HgCd2Se3 (mercury cadmium selenide) (Imm2, no. 44) / G0W0@r2SCAN (with r2SCAN's spin-orbit coupling added) / calculated minimum direct band gap (G0W0+SOC): 0.84 eV / calculated difference between the direct and fundamental band gaps (G0W0+SOC): 0.00 eV